r2SCAN shifted to the HSE06 gap predicts that Ag3Ga(PO4)2 in C2/m has an onset of direct absorption at 1 per μm of 4.21 eV, a calculated onset above band gap of 1.03 eV, an onset of direct absorption at 10 per μm of 5.24 eV, a direct absorption at 589 nm of 0.00 per μm and an efficiency of an ideal solar cell 0.5 μm thick by direct absorption of 0.2 %. r2SCAN shifted to the HSE06 gap predicts that Ba6SnNb4O18 in R-3m has an onset of direct absorption at 1 per μm of 4.97 eV, a calculated onset above band gap of 0.21 eV, an onset of direct absorption at 10 per μm of 5.29 eV, a direct absorption at 589 nm of 0.00 per μm and an efficiency of an ideal solar cell 0.5 μm thick by direct absorption of 0.0 %. r2SCAN shifted to the HSE06 gap gives Y6WO12 in R-3 an onset of direct absorption at 1 per μm of 4.63 eV, a calculated onset above band gap of 0.07 eV, an onset of direct absorption at 10 per μm of 5.15 eV, a direct absorption at 589 nm of 0.00 per μm and an efficiency of an ideal solar cell 0.5 μm thick by direct absorption of 0.0 %. r2SCAN shifted to the HSE06 gap with spin–orbit coupling predicts that Rb2SrPbCl6 in P2_1/c has an onset of direct absorption at 1 per μm of 4.56 eV, a calculated onset above band gap of 0.05 eV, an onset of direct absorption at 10 per μm of 4.61 eV, a direct absorption at 589 nm of 0.00 per μm and an efficiency of an ideal solar cell 0.5 μm thick by direct absorption of 0.0 %. r2SCAN+U+rVV10 shifted to the HSE06 gap predicts that CsMnIn2Br5 in I4/mcm has an onset of direct absorption at 1 per μm of 3.17 eV, a calculated onset above band gap of 0.05 eV, an onset of direct absorption at 10 per μm of 3.77 eV, a direct absorption at 589 nm of 0.00 per μm and an efficiency of an ideal solar cell 0.5 μm thick by direct absorption of 2.9 %. r2SCAN+U shifted to the HSE06 gap predicts that Ca2CrAsO6 in P2_1/m has an onset of direct absorption at 1 per μm of 3.48 eV, a calculated onset above band gap of 0.46 eV, an onset of direct absorption at 10 per μm of 4.84 eV, a direct absorption at 589 nm of 0.00 per μm and an efficiency of an ideal solar cell 0.5 μm thick by direct absorption of 1.6 %. r2SCAN+U shifted to the HSE06 gap predicts that CsLiUCl5 in C2/c has an onset of direct absorption at 1 per μm of 3.10 eV, a calculated onset above band gap of 0.02 eV, an onset of direct absorption at 10 per μm of 3.18 eV, a direct absorption at 589 nm of 0.00 per μm and an efficiency of an ideal solar cell 0.5 μm thick by direct absorption of 3.4 %. r2SCAN+U shifted to the HSE06 gap gives Mn3W(PO4)6 in R3 an onset of direct absorption at 1 per μm of 3.23 eV, a calculated onset above band gap of 0.02 eV, an onset of direct absorption at 10 per μm of 3.32 eV, a direct absorption at 589 nm of 0.00 per μm and an efficiency of an ideal solar cell 0.5 μm thick by direct absorption of 2.6 %. r2SCAN shifted to the HSE06 gap gives K2RaF4 in I41/amd an onset of direct absorption at 1 per μm of 7.69 eV, a calculated onset above band gap of 0.13 eV, an onset of direct absorption at 10 per μm of 8.88 eV, a direct absorption at 589 nm of 0.00 per μm and an efficiency of an ideal solar cell 0.5 μm thick by direct absorption of 0.0 %. r2SCAN+rVV10 shifted to the HSE06 gap gives (ClF)(Cl2)2 in Cm an onset of direct absorption at 1 per μm of 4.09 eV, a calculated onset above band gap of 0.20 eV, an onset of direct absorption at 10 per μm of 4.14 eV, a direct absorption at 589 nm of 0.00 per μm and an efficiency of an ideal solar cell 0.5 μm thick by direct absorption of 0.0 %. r2SCAN+rVV10 shifted to the HSE06 gap predicts that RbKSiOSeS in P-1 has an onset of direct absorption at 1 per μm of 4.39 eV, a calculated onset above band gap of 0.31 eV, an onset of direct absorption at 10 per μm of 4.97 eV, a direct absorption at 589 nm of 0.00 per μm and an efficiency of an ideal solar cell 0.5 μm thick by direct absorption of 0.0 %. r2SCAN+U shifted to the HSE06 gap gives Na3Ag3NiF8 in R-3m an onset of direct absorption at 1 per μm of 4.46 eV, a calculated onset above band gap of 0.76 eV, an onset of direct absorption at 10 per μm of 6.32 eV, a direct absorption at 589 nm of 0.00 per μm and an efficiency of an ideal solar cell 0.5 μm thick by direct absorption of 0.0 %. r2SCAN shifted to the HSE06 gap gives Cs2Sb2O5 in P1 an onset of direct absorption at 1 per μm of 4.84 eV, a calculated onset above band gap of 0.16 eV, an onset of direct absorption at 10 per μm of 4.91 eV, a direct absorption at 589 nm of 0.00 per μm and an efficiency of an ideal solar cell 0.5 μm thick by direct absorption of 0.0 %. r2SCAN+U shifted to the HSE06 gap gives Ni2Si(P2O7)2 in C2/c an onset of direct absorption at 1 per μm of 5.80 eV, a calculated onset above band gap of 0.05 eV, an onset of direct absorption at 10 per μm of 6.78 eV, a direct absorption at 589 nm of 0.00 per μm and an efficiency of an ideal solar cell 0.5 μm thick by direct absorption of 0.0 %. r2SCAN shifted to the HSE06 gap gives ordered SrZr0.25Ti0.75O3 in P4/mmm an onset of direct absorption at 1 per μm of 3.83 eV, a calculated onset above band gap of 0.51 eV, an onset of direct absorption at 10 per μm of 4.22 eV, a direct absorption at 589 nm of 0.00 per μm and an efficiency of an ideal solar cell 0.5 μm thick by direct absorption of 0.2 %. r2SCAN+U shifted to the HSE06 gap gives Mg14MnFeO16 in P4/mmm an onset of direct absorption at 1 per μm of 5.06 eV, a calculated onset above band gap of 1.35 eV, an onset of direct absorption at 10 per μm of 5.79 eV, a direct absorption at 589 nm of 0.00 per μm and an efficiency of an ideal solar cell 0.5 μm thick by direct absorption of 0.0 %.